Computed values

Crystal & Case & Functional & Remark & Quadrupole coupling eQVzz/h of ⁹³Nb [MHz] \\
\hline
baddeleyite-type hafnium dioxide & niobium–nitrogen complex (Nb$_\text{Hf}$–N$_\text{i}$), charge +1, spin 1/2, about C1 symmetry, nucleus: Nb with 7 O at 1.98 to 2.29 Å and 1 N at 2.09 Å, part of the defect, 2.09 Å from the atom with the most spin & r2SCAN on HSE06 geometries & not checked against measurements; this charge is never the stable one; the sign means little, as η is near 1 & 63.9 \\